Computed values

MACE-MPA-0 (machine-learned potential) gives Ba2TlPCl2 (P-6m2) (-0.75% uniaxial strain along [1-100]) (remark: without LO-TO splitting) a highest Γ-point phonon frequency of 237 cm-1.
PBEsol gives a free-standing 2D crystal of AlSe (aluminium monoselenide) (-1% biaxial strain in its plane) (remark: without LO-TO splitting) a highest Γ-point phonon frequency of 461 cm-1.
SevenNet-l3i5 (machine-learned potential) predicts that monoclinic In$_{3}$BP$_{2}$Sb$_{2}$ (Pm, No. 6) (remark: without LO-TO splitting) has a highest Γ-point phonon frequency of 753 cm-1.
PBEsol predicts that Ti3GaC (Pm-3m) (remark: without LO-TO splitting) has a highest Γ-point phonon frequency of 722 cm-1.
r2SCAN gives trigonal Li$_{2}$HfF$_{6}$ (lithium hexafluorohafnate) (P$\bar{3}$1m, No. 162) (remark: without LO-TO splitting) a highest Γ-point phonon frequency of 591 cm-1.
PET-OMat-S (machine-learned potential) gives monoclinic Al$_{3}$In$_{2}$Sc$_{2}$Sb$_{7}$ (Cm, No. 8) (remark: doubtful: it relaxed to a cell whose proportions differ from the given one's by over 8%; without LO-TO splitting) a highest Γ-point phonon frequency of 252 cm-1.
MACE-MPA-0 (machine-learned potential) predicts that TiIr3SiGe (P-6m2) (remark: without LO-TO splitting) has a highest Γ-point phonon frequency of 266 cm-1.
MACE-MPA-0 (machine-learned potential) predicts that CaZrO3 (P4/mbm) (remark: without LO-TO splitting) has a highest Γ-point phonon frequency of 728 cm-1.
MACE-MPA-0+D3(BJ) (machine-learned potential) gives tetragonal ZrSnO$_{3}$ (P4mm, No. 99) (remark: without LO-TO splitting) a highest Γ-point phonon frequency of 588 cm-1.
r2SCAN predicts that UAsSe (I4/mmm) (remark: doubtful; without LO-TO splitting) has a highest Γ-point phonon frequency of 189 cm-1.
r2SCAN predicts that tetragonal Au$_{3}$Ge (I4/mmm, No. 139) (remark: without LO-TO splitting) has a highest Γ-point phonon frequency of 126 cm-1.
MACE-MPA-0 (machine-learned potential) gives tetragonal InSc$_{2}$YN (P4/mmm, No. 123) (remark: without LO-TO splitting) a highest Γ-point phonon frequency of 390 cm-1.
MACE-MPA-0 (machine-learned potential) predicts that La2Pt3Cd3 (Amm2) (remark: without LO-TO splitting) has a highest Γ-point phonon frequency of 137 cm-1.
GFN1-xTB (tight binding) gives rhombohedral SnPb$_{4}$Se$_{2}$Te$_{3}$ (R3m, No. 160) (remark: without LO-TO splitting) a highest Γ-point phonon frequency of 200 cm-1.
GFN1-xTB (tight binding) predicts that tetragonal Ag$_{8}$Ge (I4/mmm, No. 139) (remark: without LO-TO splitting) has a highest Γ-point phonon frequency of 143 cm-1.
PET-OMAD-S (machine-learned potential) predicts that hexagonal AlNb$_{2}$ZrC$_{2}$ (P6$_{3}$/mmc, No. 194) (remark: without LO-TO splitting) has a highest Γ-point phonon frequency of 599 cm-1.
PBEsol predicts that tetragonal Pd$_{6}$MnZr (P4/mmm, No. 123) (remark: without LO-TO splitting) has a highest Γ-point phonon frequency of 213 cm-1.
MACE-MPA-0 (machine-learned potential) gives tetragonal Al$_{3}$Ni$_{4}$Ti (I4/mmm, No. 139) (remark: without LO-TO splitting) a highest Γ-point phonon frequency of 331 cm-1.
AM05 predicts that ZnLuAlSe4 (I-4) (remark: without LO-TO splitting) has a highest Γ-point phonon frequency of 370 cm-1.
PBEsol predicts that trigonal Tl$_{3}$Pt$_{2}$ (P$\bar{3}$m1, No. 164) (remark: without LO-TO splitting) has a highest Γ-point phonon frequency of 146 cm-1.
EAM (force field) gives tetragonal Ag$_{6}$Ni (I4/mmm, No. 139) (remark: without LO-TO splitting) a highest Γ-point phonon frequency of 204 cm-1.
PET-OMat-S (machine-learned potential) predicts that hexagonal Zn$_{4}$Co$_{2}$Y$_{3}$ (P$\bar{6}$, No. 174) (remark: without LO-TO splitting) has a highest Γ-point phonon frequency of 184 cm-1.
SevenNet-l3i5 (machine-learned potential) gives tetragonal TiZrHf$_{6}$O$_{2}$ (P4/mmm, No. 123) (remark: without LO-TO splitting) a highest Γ-point phonon frequency of 495 cm-1.
PET-OMat-S (machine-learned potential) predicts that orthorhombic Ni$_{7}$PtCoFe$_{3}$ (Pmm2, No. 25) (remark: without LO-TO splitting) has a highest Γ-point phonon frequency of 272 cm-1.